vdW-DF3-opt1 gives a (100)-oriented VHfGe surface (space group No. 129) (11.0 Å thick film) a density of states N(E) averaged over approximately EF ± 0.2 eV of 0.766 states/eV per atom.
DFT (LDA) predicts that a (100)-oriented AlMoSb surface (space group No. 107) (8.6 Å thick film) has a density of states N(E) averaged over approximately EF ± 0.2 eV of 0.817 states/eV per atom.
DFT-r2SCAN gives a (11-20) film of Fe6Co (about 10 Å thick ({321} on the underlying cubic axes)) a density of states N(E) averaged over approximately EF ± 0.2 eV of 0.589 states/eV per atom, a near-EF spin polarization of -54.95 % and a maximum atom-resolved spin moment of 3.060 Bohr magnetons.
r²SCAN+SOC predicts that a (100)-oriented TaVC2 surface (space group No. 12) (19.4 Å thick film) has a density of states N(E) averaged over approximately EF ± 0.2 eV of 0.405 states/eV per atom.